Simulation summary

4H-carborundum (#186), S dopant on a Si site, 4H polytype, charge -1, spin 1/2, on the quasi-cubic site of Si, about Cs symmetry, nucleus: C with 4 Si at 1.88 to 1.92 Å, 3.14 Å from the atom with the most spin by r²SCAN on HSE06 geometries -> net spin within the atom's Voronoi cell 0.013 electrons
monoclinic hafnium dioxide, defect pair of a Ta dopant on a Hf site and a Zr dopant on a Hf site, charge -1, spin 1, about C1 symmetry, nucleus: Hf with 7 O at 2.04 to 2.26 Å, 3.4 Å from the atom with the most spin by r²SCAN on HSE06 geometries -> net spin within the atom's Voronoi cell 0.021 electrons